DFT results

When the (100) surface of HfTiZnGa [I-4m2] (4.1 Å film) is calculated with DFT (LDA) (remark: doubtful: it includes the strain energy of another functional's geometry), the specific surface energy is 1.95 J/m2.
We ran hybrid DFT (HSE06) on a SrMg₂Rh(112̄0) slab [R3m] (9.2 Å thick film) (remark: doubtful: it includes the strain energy of another functional's geometry) and found that its specific surface energy is 0.73 J/m2.
When a Ru₂Ni₃Al₅(100) slab [Cmmm] (8.1 Å thick film) is calculated with GAM (remark: doubtful: it includes the strain energy of another functional's geometry), the specific surface energy is 2.48 J/m2.
We ran r²SCAN+D3(BJ)-ATM on a CaAg₂SnS₄(100) slab [I4̄2m] (9.2 Å thick film) (remark: doubtful: it includes the strain energy of another functional's geometry) and found that its specific surface energy is 0.79 J/m2.
We ran AM05 on the (101) surface of PtIn2 [I4/mcm] (8.5 Å film) (remark: doubtful: it includes the strain energy of another functional's geometry) and found that its specific surface energy is 0.97 J/m2.
When a CaAl₂Te₄(100) slab [I422] (4.0 Å thick film) is calculated with DFT-PBEsol, the specific surface energy is 0.21 J/m2.
We ran DFT (r2SCAN) on a Bi₂OSF₂(110) slab [Pmc2₁] (3.4 Å thick film) and found that its specific surface energy is 0.37 J/m2.
When the (010) surface of LaPtGeSi [P21/m] (13.0 Å film) is calculated with PET-OMat-S (machine-learned potential), the specific surface energy is 1.06 J/m2.
When an AuInBi(101̄0) slab [P6₃mc] (7.8 Å thick film) is calculated with DFT-PBEsol, the specific surface energy is 0.49 J/m2.
We ran DFT-PBEsol on a NbInS₂(112̄0) slab [P6̄m2] (4.9 Å thick film) and found that its specific surface energy is 1.24 J/m2.
When the (110) surface of YAl [Pm-3m] (7.6 Å film) is calculated with MACE-MPA-0 (machine-learned potential), the specific surface energy is 1.09 J/m2.
We ran r²SCAN+D3(BJ) on a La₆Sn₃O₂(101) slab [I4/mmm] (4.8 Å thick film) and found that its specific surface energy is 0.90 J/m2.
We ran DFT (r2SCAN) on a Ta₂NbWC₄(112̄0) slab [R3m] (6.2 Å thick film) and found that its specific surface energy is 3.07 J/m2.
When the (100) surface of Ba2CdSb2 [Cmc21] (9.7 Å film) is calculated with DFT (LDA) (remark: doubtful: it includes the strain energy of another functional's geometry), the specific surface energy is 0.71 J/m2.
When an Y₅InAl₄(110) slab [P4/mmm] (10.1 Å thick film) is calculated with SOGGA (remark: doubtful: it includes the strain energy of another functional's geometry), the specific surface energy is 1.26 J/m2.
When a ScSbSe(110) slab [P4/nmm] (10.7 Å thick film) is calculated with DFT (LDA) (remark: doubtful: it includes the strain energy of another functional's geometry), the specific surface energy is 0.60 J/m2.
We ran DFT (r2SCAN) on a Nb₄CrN₅(100) slab [I4/m] (6.9 Å thick film) and found that its specific surface energy is 1.59 J/m2.
We ran SevenNet-0 (machine-learned potential) on a CsBi₂F₇(100) slab [Cmmm] (3.6 Å thick film) and found that its specific surface energy is 0.22 J/m2.
When an InAl₃P₄(010) slab [Cm] (3.9 Å thick film) is calculated with DFT (LDA) (remark: doubtful: it includes the strain energy of another functional's geometry), the specific surface energy is 0.79 J/m2.
When a Rb₂TcCl₂I₄(110) slab [C2/m] (12.2 Å thick film) is calculated with DFT (LDA) (remark: doubtful: it includes the strain energy of another functional's geometry), the specific surface energy is 0.15 J/m2.
We ran DFT (r2SCAN) on a Sc₃VRu₄(110) slab [P4/mmm] (8.8 Å thick film) and found that its specific surface energy is 2.18 J/m2.
We ran PET-OMAD-S (machine-learned potential) on the (010) surface of Hg3STe2 [Cmc21] (7.7 Å film) and found that its specific surface energy is 0.14 J/m2.
We ran OFR2 on an AgZnGa(112̄0) slab [P3m1] (8.8 Å thick film) (remark: doubtful: it includes the strain energy of another functional's geometry) and found that its specific surface energy is 0.79 J/m2.
When the (001) surface of AuO [C2/c] (5.1 Å film) is calculated with hybrid DFT (HSE06) (remark: doubtful: it includes the strain energy of another functional's geometry), the specific surface energy is 1.15 J/m2.